{"compound": "Co(0001) (clean surface)", "system": "surface Co atom (bonded to 9 Co, and to F and Mo of the adsorbate; level with the adsorbate-free surface's top heavy atom) beside reacted MoF6 (split into F5Mo (on Co) and F (on Co)), coverage 1.19 × 10¹⁴ cm⁻²", "method": "r²SCAN ΔSCF on r²SCAN+rVV10 geometries", "remark": "its lab check passed, but had no case like this; other products may be lower; about the mean of a spin-split line", "Co 2p3/2 chemical shift referenced to the substrate's own Co 2p3/2 line [eV]": -0.09, "ΔBE_initial(Co 2p3/2) vs. substrate peak [eV]": 0.09, "final-state term of ΔEB(Co 2p3/2) relative to the substrate peak [eV]": -0.18}
{"compound": "clean Si-Co-Si trilayer-terminated CoSi₂(111)", "system": "surface Co atom (bonded to H and 7 Si, and to C of the adsorbate; 0.4 Å below the adsorbate-free surface's top heavy atom) beside intact adsorbed MgCp2, coverage 0.91 × 10¹⁴ cm⁻²", "method": "RPBE ΔSCF on r²SCAN+rVV10 geometries", "remark": "its lab check passed, but had no case like this; partly dissociated, with a bond stretched by over 18%", "Co 2p3/2 chemical shift referenced to the substrate's own Co 2p3/2 line [eV]": -0.11}